Calculated properties

According to r²SCAN+rVV10, a single CH<sub>4</sub> molecule on freestanding graphene with a pore formed by removing one six-carbon ring and capping each of the 6 edge atoms with one H (in its physisorption well) has a largest displacement of an atom of the sheet of 0.08 Å and a net spin moment of 0.00 μB.
According to r²SCAN+rVV10, one H2O molecule on free-standing monolayer h-BN with a four-atom hole (one N and its three neighbours) whose 6 rim atoms are replaced by O (in its physisorption well) has a largest displacement of an atom of the sheet of 0.16 Å and a net spin moment of 0.00 μB.